DFT results

| crystal | symmetry | case | theory | remark | net spin moment [μB per atom] |
|---|---|---|---|---|---|
| KNaGdTaO₅ | P4/nmm | - | HSE06 | - | 0.8 |
| CuAuO2 | P63/mmc | (10-10) surface, 12.9 Å film | r²SCAN+D4 | - | 0.4 |
| intermetallic Pt₂PdNi₄ (112̄0) surface | R3m | 6.6-Å-thick slab | r²SCAN+rVV10 | - | 0.7 |
| Hf2TiCrN4 | I-4m2 | (100) surface, 8.8 Å film | WC | - | 0.4 |
| TbHO2 | P21/m | (010) surface, 3.6 Å film | HSEsol | - | 1.5 |
| EuHBr | P4/nmm | - | r2SCAN | - | 2.3 |
| CaMnF6 | Fm-3m | - | PBEsol+U | - | 0.4 |
| lithium iridium fluoride (LiIrF₆) | R3̄ | (101̄0) slab, 4.5-Å-thick slab | r2SCAN | - | 0.2 |
| zirconium manganese phosphide (ZrMn₂P₂) | I4/mmm | (100) slab, 3.8-Å-thick slab | PBEsol | - | 0.2 |
| intermetallic CoAl (001) surface | P2₁3 | 9.1-Å-thick slab | PBEsol | - | 0.2 |
| intermetallic IrNi₆Cu₅ | Immm | - | PBEsol | - | 0.1 |
| rubidium chromium selenide (RbCrSe₂) | P3̄m1 | (112̄0) slab, 7.6-Å-thick slab | HSEsol | - | 0.8 |
| USiS (100) surface | P4/nmm | 7.4-Å-thick slab | LDA | - | 0.6 |
| Ba2HoNbO6 | Fm-3m | (110) surface, 8.9 Å film | PBEsol | - | 0.4 |
| intermetallic CrIr₂Rh | Ama2 | - | LDA | - | 0.1 |
| ordered MnSi₀.₇₅Ge₀.₂₅ | R3 | - | PBEsol | - | 0.5 |
| intermetallic Ti₄V₂Co₅Ir | Cm | - | r2SCAN | - | 0.7 |
| CaCo2As2 | I4/mmm | - | PBEsol | - | 0.2 |
| thallium manganese vanadium chloride (TlMnVCl₆) | P312 | (112̄0) slab, 9.5-Å-thick slab | HSE06 | - | 0.8 |
| Cs₂ReFBr₅ (100) surface | I4mm | 3.7-Å-thick slab | HISS | not the ground state | 0.3 |
| Mn₂SSe₂ | R3̄m | isolated sheet, 1-layer slab | HSE06 | - | 1.6 |
| chromium indium sulfide (CrIn₂S₄) | Imma | - | PBEsol | - | 0.5 |
| H2MnOCl2 | Pnma | - | HSE06 | - | 0.8 |
| intermetallic MnAl | - | (100)-oriented slab, slab thickness of about 8 Å, indexed in the ordered cell, Al atoms nearest the surface replaced with Ga | r2SCAN | - | 1.6 |